amorphous SiO2 with 4.1×10¹⁴ OH/cm², reaction [C2F3O2]* + HfCp(NMe2)3 → NMe2* + [C2F3O2]Hf(C5H5)(NMe2)2 (HfCp(NMe2)3 = (cyclopentadienyl)tris(dimethylamido)hafnium) at a full inhibitor layer of CF3COOH (bound by CF3COOH + OH* → C2O2F3* + H2O; 3.4 per nm²), less one molecule per cell,, cell footprint 1.45 nm² by r²SCAN+rVV10 (remark: one patch of a glass that a learned potential made; the slab has a lower form) → transition-state Hf–O distance (reacting atoms) 2.40 Å, transition-state N–Si distance (reacting atoms) 1.85 Å, transition-state Hf–N distance (reacting atoms) 2.61 Å, transition-state O–Si distance (reacting atoms) 2.40 Å
amorphous HfO2 with 6.7 OH per nm², tetrakis(dimethylamido)hafnium adsorbed on a full inhibitor layer of benzoic acid (bound by PhCOOH + OH* → C7H5O2* + H2O; 5.0 per nm²), 1.19 nm² cell, gas at 10 Pa by transition-state theory on optB88-vdW//r²SCAN+rVV10 (remark: not checked against measurements; one patch of a glass that a learned potential made; with estimated vibrations) → log10 θ_mol,eq (fractional, non-reactive) at 250 °C -6.3
TiN(111) + 1 ML O (next-layer N sites) + 1/3 ML H (on O), reaction O-H* + Ru(cymene)(chd) → O-Ru(cymene)(chd·H)* (Ru(cymene)(chd) = (1,3-cyclohexadiene)(p-cymene)ruthenium), cell footprint 0.93 nm² by RPBE//r²SCAN+rVV10 (remark: not checked against measurements) → energy change of reaction from isolated reactants to adsorbed products 1.79 eV
bare Ru(0001), reaction Ru(acac)3 → Ru(acac)2* + acac* (Ru(acac)3 = tris(acetylacetonato)ruthenium) at a full inhibitor layer of bis(dimethylamino)dimethylsilane (bound by SiMe2(NMe2)2 → SiC6H17N2* + ½ H2; 1.9 per nm²), 1.57 nm² cell by r²SCAN+rVV10 (remark: not checked against measurements; a structure isn't fully relaxed; a surface atom is drawn up, over an unknown barrier; from a constrained structure, not a true saddle) → ETS relative to the separated reactants 4.60 eV, Ea from the adsorbed state 5.68 eV, change in transition-state energy on inhibition, inhibited minus uninhibited, most favourable site on each surface 8.59 eV
bare Cu(111), reaction Ru(tmm)(CO)3 → Ru(tmm)(CO)2* + CO* (Ru(tmm)(CO)3 = tricarbonyl(trimethylenemethane)ruthenium) at a full inhibitor layer of HCOOH (bound by HCOOH → CHO2* + ½ H2; 6.7 per nm²), less one molecule per cell,, 1.48 nm² cell by rev-vdW-DF2//r²SCAN+rVV10 (remark: not checked against measurements; the inhibitors move aside, over an unknown barrier) → energy change of reaction from isolated reactants to adsorbed products 0.23 eV
bare W(110), reaction SiH3(NSi2H6) → SiH2(NSi2H6)* + H* at a full inhibitor layer of butanethiol (bound by BuSH → C4H9S* + ½ H2; 6.1 per nm²), less one molecule per cell,, 1.48 nm² cell, gas at 10 Pa by transition-state theory on rev-vdW-DF2//r²SCAN+rVV10 (remark: not checked against measurements; from a constrained structure, not a true saddle; other bonds change too; the reference layer relaxed to a lower form; the top may be a constrained point on the way into the layer; with estimated vibrations) → log10 of the reverse rate constant in s⁻¹ at 250 °C -1.9, log10 of the fraction of impinging molecules that react at 250 °C -5.9